First-principles data

Formula & Space group & Case & Functional & Remark & Result & expt. \\
\hline
TiAu2 & I4/mmm & (100) surface, 5.1 Å film & MACE-MPA-0 (machine-learned potential) & - & γ_surf 1.53 J/m² & - \\
Co3NiSi4 & R3 & - & r2SCAN & - & volume 10.6 Å^3/atom & - \\
willemite-II Si3N4 & I-43d & neutral N_i center, 28 atoms/cell & PBE & - & calculated largest gap near EF 2.110 eV; calculated gap between the highest occupied and lowest unoccupied levels 0.205 eV & undoped Si3N4 (amorphous): band gap = 5.0 eV (approximate value) \\
ZnS & Imm2 & neutral V_Zn center, +0.75% biaxial (110) strain, 32-atom supercell, Zn-rich conditions & MACE-MPA-0 (machine-learned potential) & - & defect formation energy 3.59 eV & - \\
ScNi2Si2 & I4/mmm & - & PBE & - & cell parameter a 3.815 Å; unit cell dimension c 9.611 Å & a = 3.806, c = 9.579 Å (tetragonal) \\
1T-HfS2 & P-3m1 & sheet, 1 layer & optB86b-vdW & - & cleavage energy 0.37 J/m² & - \\
hcp Cu(0001) & P6_3/mmc & film thickness 12.6 Å & PW91 & doubtful: it includes the strain energy of another functional's geometry & γ_surf 1.47 J/m² & Cu (Fm-3m): mean surface energy = 1.73 J/m² (at high temperature, zero creep) \\
anatase IrO2 & I41/amd & - & SevenNet-l3i5 (machine-learned potential) & - & E_f -0.51 eV/atom & IrO2 (P42/mnm): formation enthalpy = -242 kJ/mol, or -0.837 eV/atom \\
Co3Fe & Pm-3m & - & EAM (force field) & - & longitudinal wave velocity of the polycrystalline aggregate 5.148 km/s; speed of sound (shear waves, polycrystal) 2.415 km/s; Debye temperature from elastic constants 361.0 K & - \\
ordered W0.5Mo0.5Se0.5Te1.5 & P3m1 & Br_Te center (site 1 of 3), on 1 of 12 sublattice sites & MACE-MPA-0 (machine-learned potential) & doubtful: it includes the strain energy of another functional's geometry & substitution energy E_sub -0.13 eV & - \\
Si5C & P3m1 & (11-20) surface, 7.2 Å film & MEAM (force field) & - & γ_surf 1.94 J/m² & - \\
SiGe & P63mc & - & r2SCAN & - & calculated largest gap near EF 0.566 eV; calculated gap between the highest occupied and lowest unoccupied levels 0.566 eV & Si0.5Ge0.5 (alloy, amorphous): optical gap = 1.43 eV (film, hydrogenated a-Si,Ge:H, about 50 at.% Ge, magnetron sputtered, Tauc plot) \\
HfGe2 & - & (001) film, about 9 Å thick, with Lu for the outermost Hf & PBE & - & D(E) averaged from about 0.2 eV below to about 0.2 eV above EF 0.503 states/eV per atom & - \\
LaP3O9 & C222_1 & N_O center (site 4 of 5), on 1 of 18 sublattice sites & PBEsol & doubtful: differences from other cells or methods may come from unequal k-meshes, smearings or other settings & largest local spin magnetic moment μ_spin 0.279 Bohr magnetons & - \\
ordered CdS0.5Se0.5 & P-4m2 & - & PBEsol & - & volume 26.5 Å^3/atom & - \\
Ge3C & P3m1 & - & PET-OMat-S (machine-learned potential) & without LO-TO splitting & maximum zone-center phonon frequency (no LO-TO splitting) 614 cm^-1 & - \\
SrPtIn2(001) & Cmcm & film thickness 8.0 Å & PBE & - & γ_surf 0.81 J/m² & - \\
TiVSiGe & Pm & Zn_Ge center, -0.8% biaxial strain in the (010) plane (indexed on the ordered cell), 1 in 6 & r2SCAN & doubtful: it includes the strain energy of another functional's geometry & substitution energy E_sub 0.09 eV & - \\
ordered Cd0.25Hg0.5Zn0.25S(010) & Cm & film thickness 6.2 Å & PBE & - & γ_surf 0.27 J/m² & - \\
ordered Ga0.5Al0.5P0.25As0.75 & Amm2 & - & GFN1-xTB (tight binding) & - & volume 22.5 Å^3/atom & - \\
MoN(110) & I4/mmm & film thickness 4.0 Å & PET-MAD-S 1.6 (machine-learned potential) & - & γ_surf 1.89 J/m² & - \\
In2GaTe3(100) & Immm & film thickness 8.7 Å & PW91 & - & D(E) averaged from about 0.2 eV below to about 0.2 eV above EF 0.465 states/eV per atom & - \\
Ca2InN & Cmcm & (001) surface, 5.0 Å film & r2SCAN & - & vacuum work function 2.94 eV & - \\
In2GaAs3 & Cc & - & r2SCAN & - & calculated Eg 0.33 eV & - \\